First-principles data

amorphous oxide of In and Ga in the atomic ratio 1:5, O atom (bonded to 2 In and 1 Ga; 2.63 Å from the defect) at interstitial H (charge -1; as H on metal; nearest metals Ga at 1.7 Å, In at 1.8 Å, Ga at 2.3 Å, In at 2.8 Å and Ga at 3.6 Å)
functional: DFT (r2SCAN)
remark: such values missed their lab check; a learned potential made the glass; usually not the lowest form at this charge
electric quadrupole coupling constant C_Q of the O-17 nucleus: 4.23 MHz
η (EFG): 0.40

amorphous 1:4:1 indium-gallium-zinc oxide, O atom (bonded to 1 In and 2 Ga; to 1 In and 3 Ga without the defect; 2.12 Å from the defect) at an O vacancy holding one H (charge +1; as H on metal; the missing O was bonded to 1 In, 1 Ga and 2 Zn; nearest metals Zn at 1.9 Å, Zn at 1.9 Å, In at 2.2 Å, Ga at 2.5 Å and Ga at 3.6 Å)
functional: DFT (r2SCAN)
remark: such values missed their lab check; a learned potential made the glass
electric quadrupole coupling constant C_Q of the O-17 nucleus: 5.36 MHz
η (EFG): 0.71

amorphous In-Zn oxide (In:Zn = 1:2), O atom (neighbours Zn at 1.94 Å (which has 4 O), In at 2.14 Å (5 O), In at 2.19 Å (6 O), Zn at 2.50 Å (4 O); 2.73 Å from the defect) at interstitial H (charge -1; as H on metal; nearest metals Zn at 1.6 Å, Zn at 1.7 Å, Zn at 3.2 Å, Zn at 3.2 Å and Zn at 3.2 Å)
functional: DFT (r2SCAN)
remark: such values missed their lab check; a learned potential made the glass; usually not the lowest form at this charge
electric quadrupole coupling constant C_Q of the O-17 nucleus: -2.30 MHz
η (EFG): 0.70

amorphous oxide of Ga and Zn in the atomic ratio 2:1, O atom (bonded to 1 Ga and 2 Zn at 1.85 to 1.95 Å), melt-quench model no. 7, without defects
functional: r2SCAN with semicore states
remark: such values missed their lab check; a learned potential made the glass; the sign means little, as η is near 1
electric quadrupole coupling constant C_Q of the O-17 nucleus: -5.18 MHz